Crystal, Symmetry, Functional, Remark, Energy of mixing from BAs and AlAs in the F-43m structure [meV/atom]
AlBAs2, "P-4m2, No. 115", DFT (PBE), doubtful: the cell and its end members may not have kept one structure, 217.3